Calculated properties

With r2SCAN+rVV10, we obtain for a single Co adatom on the Al(111) surface whose outermost layer is one-quarter Mg (remark: functionals disagree on its spin; the added element's arrangement is assumed) a nearest-neighbour distance to Al at the saddle point for the most facile hop of 2.30 angstrom, a saddle-point height over the outermost atom of the clean surface, lowest-energy hopping path of 1.45 angstrom and an unsigned Hirshfeld spin moment of the adatom in the transition state for the easiest hop of 1.97 μB.